| Compound | Symmetry | System | Method | Remark | Result |
|---|---|---|---|---|---|
| Ag<sub>3</sub>W | Fm-3m | - | SevenNet-0 (machine-learned potential) | - | volume 17 Å³/atom |
| Ta3NbO10 | Amm2 | neutral O vacancy (site 2 of 6), 28-atom cell | HSEsol | doubtful: the cell, or its vacuum, may be too small for this result | theoretical widest gap near the Fermi level 2.534 eV; theoretical gap between filled and empty levels 1.351 eV |
| MgAl<sub>2</sub>Si<sub>2</sub> | - | (11-20) thin film, film thickness ~8 Å, plane indexed on the ordered lattice | GGA-PBEsol | - | density of states within about 0.2 eV of the Fermi level 0.126 states/eV per atom |
| GeSb<sub>2</sub>Se<sub>4</sub> | R-3m | (11-20)-oriented surface, 7.6-Å-thick slab | r²SCAN | - | ionization energy 5.0 eV |
| Pb<sub>2</sub>SSe | R-3m | (11-20)-oriented surface, 6.5-Å-thick slab | GGA-PBE | - | surface energy 0.5 J/m2 |
| SnSi<sub>4</sub>C<sub>5</sub> | P3m1 | v<sub>Si</sub><sup>0</sup> (site 2 of 4), 30-atom cell, chemical potentials of the pure elements | GGA-PBE | doubtful: it includes the strain energy of another functional's geometry | formation energy 7.1 eV |
| AuPdSn<sub>2</sub> | - | (11-20) thin film, ≈8 Å thick, Sn → Pb substitution at the outermost Sn sites | r²SCAN | - | theoretical band gap 0.0 eV |
| zinc blende InN | - | (110)-oriented surface, 5.3-Å-thick slab | optB88-vdW | doubtful: it includes the strain energy of another functional's geometry | surface energy 1.6 J/m2 |
| TiCoCu<sub>2</sub> | Pmmm | - | GGA-PBE | - | formation energy 0.0 eV/atom |
| InGaPAs | R3m | - | HSE06@PBE | - | theoretical band gap 0.8 eV |
| In<sub>5</sub>NAs<sub>4</sub> | R3m | (11-20)-oriented surface, 4.2-Å-thick slab | LDA | - | electron affinity 4.0 eV |
| C14 HfAl2 | P63/mmc | (10-10) surface, 4.5 Å film | GGA-PBEsol | - | mean distance to the nearest neighbour 2.693 Å; distance between the film's outermost nuclei 3.344 Å; shortest distance between two atoms 2.502 Å |
| LaCuSi | P63/mmc | Pb substituting for Si, 1 in 8 | GGA-PBEsol | - | density of states within about 0.4 eV of the Fermi level 0.608 states/eV per atom |
| Sc<sub>2</sub>PbSnO<sub>6</sub> | R3 | - | GGA-PBEsol | - | lattice constant a 5.527 Å; lattice constant c 14.65 Å |
| SrCaPt<sub>2</sub>Cd | Imm2 | (010)-oriented surface, 11.7-Å-thick slab | GGA-PBE | doubtful: it includes the strain energy of another functional's geometry | surface energy 0.8 J/m2 |
| Sn<sub>2</sub>GeSiO<sub>8</sub> | P2/m | Sn<sub>Si</sub><sup>0</sup>, 48-atom cell, chemical potentials of the pure elements | PET-OMat-S+D3(BJ) (machine-learned potential) | - | formation energy 2.5 eV |
| fluorite-type PtGa2 | Fm-3m | - | GGA-PBEsol | doubtful | density of states within about 0.4 eV of the Fermi level 0.356 states/eV per atom |
| Ge<sub>4</sub>S<sub>2</sub>SeTe | - | v<sub>Ge</sub><sup>0</sup> (next to 2 S and 1 Te) in a sheet, periodic cell with 32 atoms | WC | doubtful | work function 4.6 eV |
| Mg<sub>2</sub>OsH<sub>6</sub> | Fm-3m | Na<sub>Mg</sub>, 1 out of 16 | GGA-PBEsol | - | net spin moment of the cell 1 μB; largest spin moment on one atom 0.170 μB |
| TiP<sub>2</sub>S<sub>6</sub> | Fdd2 | Ti<sub>i</sub><sup>0</sup>, periodic cell with 36 atoms | GGA-PBEsol | doubtful: the moment doesn't fit the electron count, so bands are partly filled on this k-mesh | net spin moment of the cell 2.545 μB; largest spin moment on one atom 1.090 μB |
| NaLiAl2O4 | C2/m | (010) surface, 4.3 Å film | HSE06@PBE | - | theoretical band gap 4.1 eV |
| SbAs4 | C2/m | - | GGA-PBE | - | density of states within about 0.4 eV of the Fermi level 0.153 states/eV per atom |
| K<sub>2</sub>PtS<sub>2</sub> | Immm | (010)-oriented surface, 13.7-Å-thick slab | GGA-PBE | - | electron affinity 3.3 eV |
| Ti2GeSi3 | C2 | (100) surface, 8.4 Å film | GGA-PBEsol | - | work function 4.3 eV |
| Li<sub>2</sub>VO<sub>3</sub> | Cc | - | GGA-PBE | - | shortest distance between two atoms 1.940 Å |
| YSc2Al3N6 | Cm | - | LDA | doubtful: it includes the strain energy of another functional's geometry | formation energy -1.9 eV/atom |
| TiPdGe | P-62m | (10-10)-oriented surface, 15.1-Å-thick slab | SevenNet-0 (machine-learned potential) | - | surface energy 1.4 J/m2 |
| Zr<sub>4</sub>CuHg | P4/mmm | - | SevenNet-l3i5 (machine-learned potential) | - | shear modulus (Hill average) 21.10 GPa; Young's modulus (Hill average) 58.90 GPa; elastic constant C11 110.9 GPa; elastic constant C12 77.91 GPa; elastic constant C13 91.74 GPa; elastic constant C33 105.3 GPa |
| CaLa<sub>5</sub> | C2/m | - | PET-OMat-S (machine-learned potential) | - | formation energy 0.0 eV/atom |
| WSSe | Cm | sheet, 2 layers | PBE+D3(BJ) | doubtful | ionization energy 5.2 eV |
| L12 FePd<sub>3</sub> | - | (111)-oriented surface, 6.6-Å-thick slab | MEAM (force field) | - | surface energy 1.8 J/m2 |
| TiNbGe4 | F222 | - | GGA-PBE | - | formation energy -0.4 eV/atom |